{"compound": "As3Ba8P2", "space_group": "#10", "method": "r²SCAN+rVV10", "average Bader charge of Ba [e]": 1.24, "average Bader charge of As [e]": -1.88, "average Bader charge of P [e]": -1.93}
{"compound": "MnAuAl2", "space_group": "P4/mmm", "method": "r2SCAN", "average Bader charge of Mn [e]": -0.51, "average Bader charge of Au [e]": -1.47, "average Bader charge of Al [e]": 0.99}
{"compound": "Cr2Ni6Pd", "space_group": "#12", "method": "r2SCAN", "average Bader charge of Cr [e]": 0.88, "average Bader charge of Ni [e]": -0.19, "average Bader charge of Pd [e]": -0.61}
{"compound": "K2CeS3", "space_group": "C2/m", "method": "r²SCAN+rVV10", "average Bader charge of K [e]": 0.80, "average Bader charge of Ce [e]": 1.98, "average Bader charge of S [e]": -1.19}
{"compound": "Ce2Fe12P7", "space_group": "P-6", "method": "r2SCAN", "average Bader charge of Ce [e]": 1.47, "average Bader charge of Fe [e]": 0.29, "average Bader charge of P [e]": -0.92}
{"compound": "Cs3Mo4O16P3", "space_group": "#1", "method": "r²SCAN+U", "average Bader charge of Cs [e]": 0.92, "average Bader charge of Mo [e]": 2.17, "average Bader charge of P [e]": 3.86, "average Bader charge of O [e]": -1.44}
{"compound": "Au2PdSb6", "space_group": "#162", "method": "r²SCAN+rVV10", "average Bader charge of Pd [e]": -0.45, "average Bader charge of Au [e]": -0.67, "average Bader charge of Sb [e]": 0.30}
{"compound": "GaHf2Zr", "space_group": "#123", "method": "r2SCAN", "average Bader charge of Hf [e]": 0.41, "average Bader charge of Zr [e]": 0.61, "average Bader charge of Ga [e]": -1.43}
{"compound": "Cs2Se6U2Zr", "space_group": "#12", "method": "r²SCAN+rVV10", "average Bader charge of Cs [e]": 0.80, "average Bader charge of U [e]": 1.85, "average Bader charge of Zr [e]": 1.98, "average Bader charge of Se [e]": -1.21}
{"compound": "CsRbWSe4", "space_group": "P21/m", "method": "r²SCAN+rVV10", "average Bader charge of Cs [e]": 0.82, "average Bader charge of Rb [e]": 0.81, "average Bader charge of W [e]": 1.47, "average Bader charge of Se [e]": -0.78}
{"compound": "C2N7O6Rb", "space_group": "#2", "method": "r2SCAN", "average Bader charge of Rb [e]": 0.92, "average Bader charge of C [e]": 0.84, "average Bader charge of N [e]": -0.01, "average Bader charge of O [e]": -0.43}
{"compound": "Ag(O2)F", "space_group": "P21", "method": "r²SCAN+rVV10", "average Bader charge of Ag [e]": 1.00, "average Bader charge of O [e]": -0.14, "average Bader charge of F [e]": -0.72}